First-principles data

HSE predicts that P substituting for O (2-fold site) in InSeO3F [P21/m] (1 in 12) has a lattice constant a of 4.279 Å, a lattice constant b of 6.826 Å, a lattice constant c of 6.521 Å, a mean distance from the doped site to its nearest neighbour of 2.250 Å and a change in volume per atom of 5.180 %.

BLYP predicts that a BiLaO4(001) slab [No. 15] (10.3 Å film) (remark: doubtful: it includes the strain energy of another functional's geometry) has a surface energy of 0.71 J/m².